Computed values

DFT (r2SCAN) run on Cu3 Ga2 Pd4, (10-10) film, about 7 Å thick (on the ordered crystal's own axes), with Zn for the outermost Cu finished: E_vac − EF = 4.56 eV
DFT (r2SCAN) run on CsI2Br [Pnma], neutral Br interstitial, 32-atom cell finished: largest displacement of a host atom = 0.433 Å
AM05 run on Ag1 Cl3 Na2 [I4/mmm, No. 139] finished: elastic Debye temperature θD = 232.0 K
rev-vdW-DF2 run on TaReSi [P31m] finished: DOS near EF (about ±0.4 eV) = 0.571 states/eV per atom
DFT (r2SCAN) run on Cr2 Mn1 (0001) surface [P-3m1, No. 164], 12.2 Å film (remark: doubtful) finished: DOS near EF (about ±0.2 eV) = 1.150 states/eV per atom
DFT (PBEsol) run on Ga1 Pt1 V1 [I4mm, No. 107] (remark: without LO-TO splitting) finished: highest phonon wavenumber at q = 0 (without LO–TO splitting) = 293 cm⁻¹
rMS-RPBEl run on Ga4 Y1 (100) surface [Imma, No. 74], 8.8 Å film finished: E_vac − EF = 3.80 eV
DFT (PBEsol) run on Cs1 Cu1 F3 [P4/mbm, No. 127] (remark: doubtful) finished: frequency of the lowest Γ-point optical mode (negative values denote imaginary frequencies) = 25.18 cm⁻¹
DFT (r2SCAN) run on Ba5 Nb4 O15 [P-3m1, No. 164], sodium-for-barium substitution (site 3 of 3), 1 in 5 finished: calculated widest DOS gap near the Fermi level EF = 3.019 eV, calculated energy gap between occupied and unoccupied states = 0.000 eV; vs expt.: undoped Ba5 Nb4 O15 (layered perovskite, P-3m1): band gap = 3.85 eV
SevenNet-l3i5 (machine-learned potential) run on Hf1 In1 Rh1 Ru1 [F-43m, No. 216], gallium-for-indium substitution, 1 in 8 finished: substitution energy E_sub = -0.33 eV
DFT (r2SCAN) run on La2 O5 Se2 Ta2 (101) surface [I4/mmm, No. 139], 8.0 Å film finished: average nearest-neighbor distance = 2.231 Å, distance between the top and bottom atomic planes of the slab = 6.748 Å, minimum distance between any two atoms = 1.889 Å
HSEsol run on Pt1 Se4 Te1 [P-1, No. 2], sheet, 3 layers finished: ionization potential = 5.46 eV
SG4 run on Mo1 O6 W1 [Pm, No. 6], sheet, 1 layer (remark: doubtful) finished: electron affinity = 6.80 eV
optB88-vdW run on ZrTi2Fe3 [P4/mmm], Cu substituting for Fe (next to 6 Fe, 4 Ti and 4 Zr), 1 in 12 finished: DOS near EF (about ±0.4 eV) = 0.588 states/eV per atom
vdW-DF2 run on double perovskite In2MnNiO6 (010) surface, 8.0 Å film finished: electron affinity = 5.76 eV
PET-OMAD-S (machine-learned potential) run on Ag1 Al2 Li1 Se4 [I-4, No. 82] finished: bulk modulus = 47 GPa